Ag2AuGaF6 [C2/m], (010) facet, 4.3 Å film / r²SCAN+D3(BJ)-ATM / calculated smallest direct gap: 2.408 eV
ordered Hg0.5Zn0.5Se [Pna2_1], (100) facet, 7.2 Å film / HSE / calculated smallest direct gap: 1.901 eV
SrCaSi [F-43m] / evGW0@r²SCAN / calculated smallest direct gap: 1.161 eV
AgPS [Pnma] / MS-B86bl / calculated smallest direct gap: 0.534 eV
SrAl2TiO6 [C2/c], (001) facet, 8.3 Å film / TM / calculated smallest direct gap: 2.605 eV
At (astatine) [Cmce], two-dimensional crystal, 3 layers / PBEsol+D3(BJ) / calculated smallest direct gap: 0.739 eV
CdSbP [C2], (100) facet, 6.6 Å film / GGA-PBEsol (remark: doubtful: the gap is so narrow that the bands may be crossed or inverted) / calculated smallest direct gap: 0.139 eV
Tl2ZnF4 [I4/mmm], (100) surface, 8.2 Å film / HSE / calculated smallest direct gap: 5.194 eV